monoclinic AgCu4 (C2/m) | DFT (r2SCAN) | a 8.273 Å | length of lattice vector b 3.676 Å | c 5.852 Å | mass density 9.506 g/cm³ | average nearest-neighbor distance 2.542 Å | conventional unit-cell parameter β 134.7 °
cubic Ba2IrLuO6 (Fm-3m), Pt replacing Ir, 1/4 substitution | DFT (r2SCAN) | a 8.290 Å | mean dopant–neighbour distance over the 6 closest atoms 2.014 Å | relative change in volume per atom 0.200 %
trigonal AgCuF6 (P312) | DFT (r2SCAN) | a 4.851 Å | c 4.651 Å
ZnWO4 (P2/c), Fe substituting for W, 1 in 4 | DFT (r2SCAN) | a 4.628 Å | length of lattice vector b 5.637 Å | c 4.887 Å | mean dopant–neighbour distance over the 6 closest atoms 1.860 Å | relative change in volume per atom -3.040 %
L10 CoPt (P4/mmm), W substituting for Pt, 1 in 16 | DFT (r2SCAN) | a 2.674 Å | c 3.728 Å | mean dopant–neighbour distance over the 12 closest atoms 2.635 Å | relative change in volume per atom -0.120 %
monoclinic NaP2S6Sb (P21), N replacing S (site 5 of 6), 1/24 substitution | DFT (r2SCAN) | a 6.484 Å | length of lattice vector b 7.670 Å | c 9.417 Å | mean distance between the dopant and the closest atom 1.585 Å | relative change in volume per atom -1.491 %
hexagonal Ga2NiSc6 (P-62m) | DFT (r2SCAN) | a 7.812 Å | c 3.476 Å
hexagonal Al5Rh2 (P63/mmc), Ti replacing Rh (12-fold site), 1/8 substitution | DFT (r2SCAN) | a 7.891 Å | c 7.959 Å | mean dopant–neighbour distance over the 12 closest atoms 2.720 Å | relative change in volume per atom 1.453 %
rhombohedral C3HfNTi3 (R3m) | DFT (r2SCAN) | a 3.113 Å | c 30.28 Å
monoclinic HO2RbS (C2/m) | hybrid DFT (HSE06) | a 10.46 Å | length of lattice vector b 6.006 Å | c 12.10 Å
rhombohedral AlN8ScY6 (R-3m) | DFT (r2SCAN) | a 3.371 Å | c 65.60 Å
monoclinic BaCu2Sr3 (C2/m) | DFT (r2SCAN) | a 19.39 Å | length of lattice vector b 4.373 Å | c 14.18 Å | mass density 3.605 g/cm³ | average nearest-neighbor distance 2.925 Å | conventional unit-cell parameter β 126.1 °